Crystal; System; Functional; Remark; Segregation energy from a substitutional site in bulk Ru (negative if bound) [eV]
hcp-Ru STGB (10-12)[1-210] with Hf solute; substituting for Ru 3.4 Å from the boundary plane, one solute atom per 0.69 nm²; r²SCAN; this method missed its lab check; -0.25